Calculated properties

1. the Ni adatom on Al-terminated D513 Ni2Al3(0001), ideal cut, lowest-energy termination: DFT (PBEsol) (remark: not checked against measurements; this ideal face wouldn't be stable in equilibrium) E_form^eff (T = 300 °C, vs. bulk crystal at exact stoichiometry) 0.82 eV
2. Si dangling bond (backed by one Ge, one O and one Si) with added O near the interface of HfO2/SiO2 on Si0.75Ge0.25(001) strained to Si, 0.6 Å into the Si0.75Ge0.25 from interface 1, its upper (001) face against SiO2: hybrid DFT (HSE06) (remark: one site in one model; this method missed its lab check) Fermi contact coupling of 17O at the atom carrying the most spin, charge state 0 -10.6 MHz
3. H-terminated Si(100)-(2×1) (one H per dimer atom), Cl atom (in ClOS; bonded to S) of reacted SOCl2 (split into ClOS (on Si) and Cl (on Si)), at a coverage of 0.85/nm²: HSE06 ΔSCF on r²SCAN+rVV10 geometries (remark: its lab check passed, but had no case like this; other products may be lower; less sure, as electrons probably drifted into a level that the hole pulls down) Cl 2p3/2 core-electron binding energy (CEBE) from the adsorbate-free substrate's vacuum level on a scale anchored to one measured line 204.47 eV
4. reaction hfac* → CHC(CF3)O* + CF3CO* on Ir(111), hfac: hexafluoroacetylacetonate: harmonic transition-state theory on rev-vdW-DF2 (remark: this method missed its lab check on barriers) base-10 logarithm of the forward reaction rate constant in s⁻¹ at 200 °C 8.8, base-10 logarithm of the forward reaction rate constant in s⁻¹ at 300 °C 9.6, base-10 logarithm of the forward reaction rate constant in s⁻¹ at 400 °C 10.2, log10 of the reverse rate coefficient in s⁻¹ per surface site at 300 °C, for unit coverages of the reacting species 5.1
5. Cl substituting for Ni at the coincidence interface of NiAl(110) with Ru(0001), one solute atom per 0.93 nm², matched at 8:15 surface cells, rotated by 30°, Ru strained by -0.2% and -2.2%: DFT (r2SCAN) (remark: not checked against measurements; an idealized interface, with no sites tried inside the Ru; the conductor would break within itself first) E_seg^FS, substitutional solute from bulk NiAl to the NiAl fracture surface (negative = bound) -4.99 eV
6. amorphous InGaZnO4 quenched at 3 K/ps, Zn atom (neighbours O at 1.92, 1.99, 1.99 and 2.11 Å; H at 1.88 Å; nearest metal Zn at 2.78 Å; 1.88 Å from the defect) at interstitial H (charge 0; as H on metal; nearest metals Zn at 1.8 Å, Zn at 1.9 Å, In at 2.5 Å, Ga at 2.8 Å and Zn at 3.4 Å): DFT (r2SCAN) (remark: a learned potential made the glass; the structure isn't a minimum in HSE06; this form is never the stable one in HSE06) s-like net spin within the atom's PAW radius -0.009 electrons, α minus β p-electron population in the atom's PAW sphere 0.003 electrons, d-orbital spin population in the atom's PAW sphere 0.050 electrons
7. O at an interstitial site in amorphous In-Ga-Zn oxide (In:Ga:Zn = 5:1:6 at. ratio), site-averaged: hybrid DFT (HSE06) (remark: a learned potential made the glass; not checked against measurements, and a related check on crystals missed) (0/2-) transition level above the valence band 1.47 eV
8. gas-phase electron–SnBr2 collision process yielding the SnBr⁺ fragment ion, a neutral Br atom and 2 free electrons: PBE0-D3(BJ)//ωB97X-D3(BJ) (remark: not checked against measurements) 0 K thermochemical limit for the reaction 10.48 eV
9. gas-phase ion-pair formation e⁻ + AlF3(PMe3) → AlF2(PMe3)⁺ + F⁻ + e⁻: PBE0-D3(BJ)//ωB97X-D3(BJ) (remark: not checked against measurements) 0 K thermochemical limit for the reaction 9.24 eV
10. oxygen vacancy in amorphous In–Zn–O (In:Zn = 5:1), 3 sites averaged, 3 In and 1 Zn around the O site: hybrid DFT (HSE06) (remark: a learned potential made the glass; not checked against measurements; the RPA puts such levels lower in energy; leaves out sites that trap nothing; some of its traps are shallow in r2SCAN, and may ionise in a larger cell) (2+/0) transition level below the conduction band -0.80 eV, Ec − E(+2/0), both charge states taken after any downhill hop -0.92 eV, ε(+2/0) referenced downward from E_CBM, both charge states constrained to one site -0.42 eV
11. the reaction NH3* → NH2* + H* on Rh(111) precovered with 1.9 (Cp) per nm², 1.57 nm² cell: optB88-vdW//rev-vdW-DF2 (remark: not checked against measurements) reaction energy relative to isolated adsorbed species, without coadsorbate interactions 0.14 eV
12. gaseous HfF3, name: hafnium trifluoride: binary-encounter-Bethe (BEB) theory on Hartree-Fock orbitals with an ωB97M-V threshold (remark: not checked against measurements; Hartree-Fock's electronic state may differ from DFT's) 70 eV total electron ionisation (EI) cross-section 6.04 Å², 100 eV total electron ionisation (EI) cross-section 6.41 Å², 200 eV total electron ionisation (EI) cross-section 5.82 Å², 500 eV total electron ionisation (EI) cross-section 3.83 Å², 1000 eV total electron ionisation (EI) cross-section 2.44 Å²
13. gaseous Mo(NtBu)Br2, name: dibromo(tert-butylimido)molybdenum: r²SCAN-D4//ωB97X-D3(BJ) (remark: the singlet is spin-contaminated, so the true gap is probably about twice this) E(singlet) − E(triplet) 0.19 eV
14. pristine (010) facet of Pnma NiSi (smallest lattice constant b), O atom (bonded to H and C, and to Si of the surface) of intact adsorbed iPrOH, at a coverage of 0.89/nm²: RPBE ΔSCF on r²SCAN+rVV10 geometries (remark: not checked against measurements; the thin slab distorts; the surface is metastable, as it has a lower form) core-level O 1s binding-energy shift (relative to O bonded to H and C in gaseous iPrOH, after adding the adsorbate-free surface's work function) -0.14 eV
15. gas-phase dissociative ionization e⁻ + MeOH → CH2OH + H⁺ + 2 e⁻, parent molecule: methanol: r²SCAN-D4//ωB97X-D3(BJ) 0 K thermochemical limit for the reaction 17.46 eV
16. Mo(110) (clean surface), reaction ZnEt2 → C4H9Zn* + H* (by C-H scission; ZnEt2 = diethylzinc) at a full inhibitor layer of (dimethylamino)trimethylsilane (bound by SiMe3(NMe2) → SiC5H14N* + ½ H2; 2.0 per nm²), lateral cell area 1.54 nm², under 10 Pa of gas: transition-state theory on r²SCAN+rVV10 (remark: not checked against measurements; an unconfirmed saddle; other bonds change too; the inhibitors move aside, over an unknown barrier; with estimated vibrations) log10 of the net turnover frequency in s⁻¹ at 150 °C, neglecting competing reactions 4.4, log10 of the net turnover frequency in s⁻¹ at 250 °C, neglecting competing reactions 4.3, log10 of the net turnover frequency in s⁻¹ at 350 °C, neglecting competing reactions 4.3